Calculations on In2Ga2PAs2Sb in Pmm2 with DFT-LDA yield an energy relative to the composition-weighted average of In4PAs2Sb and Ga4PAs2Sb in their Pmm2 forms of 19.38 meV per atom.